PBEsol gives the orthorhombic AuScY₂ (100) surface (Imm2) (5.4 Å film) a mean density of states in a window of roughly ±0.2 eV centred on E_F of 1.314 states/eV per atom.

HSE06 predicts that the (10-10) surface of La3IrNi2Sn3 (P-62m) (19.2 Å film) has a mean density of states in a window of roughly ±0.2 eV centred on E_F of 0.310 states/eV per atom.